Calculations on ordered Hf0.75Zr0.25 (space group Pmm2) with PET-OMAD-S (machine-learned potential) yield a bulk modulus B of 95 GPa.

With MACE-MPA-0 (machine-learned potential), we obtain for Li2CaTiO4 (space group I-42m) a bulk modulus B of 70 GPa.

Calculations on Co4PtAl5 (space group P4/mmm) with PBEsol yield a bulk modulus B of 196 GPa.

Calculations on LaYFe2Ge2Si4 (space group Amm2) with SevenNet-l3i5 (machine-learned potential) yield a bulk modulus B of 114 GPa.

Calculations on ZrPt2S5Se (space group Cm) with rVV10 yield a bulk modulus B of 39 GPa.

Calculations on AuCu4Pd (space group F-43m) with PBEsol yield a bulk modulus B of 173 GPa.

Calculations on Ta3W2Ru (space group P4/mmm) with HSE06 yield a bulk modulus B of 271 GPa.

Calculations on Cs5HBr4 (space group C2/m) with SevenNet-l3i5 (machine-learned potential) yield a bulk modulus B of 11 GPa.

Calculations on Rb2SnH6 (space group P-3m1) with HSE06 yield a bulk modulus B of 15 GPa.

With LDA, we obtain for ordered Mg0.5Hg0.25Zn0.25Se (space group I-42m) a bulk modulus B of 59 GPa.

Calculations on Y6PdPtAg4 (space group I4/mmm) with MACE-MPA-0 (machine-learned potential) yield a bulk modulus B of 70 GPa.

Calculations on Ti4Cd3Hg (space group I4/mmm) with PBEsol yield a bulk modulus B of 103 GPa.

Calculations on InHgBi2P2 (space group Pm) with HSE06 yield a bulk modulus B of 38 GPa.

Calculations on Mg3Hf2ZrNi6 (space group Immm) with PET-OMat-S (machine-learned potential) yield a bulk modulus B of 123 GPa.

With PBEsol, we obtain for TiTaW2 (space group F-43m) a bulk modulus B of 237 GPa.

Calculations on ordered TiTa0.5Nb0.5Ge2As2 (space group I4mm) with PBEsol yield a bulk modulus B of 141 GPa.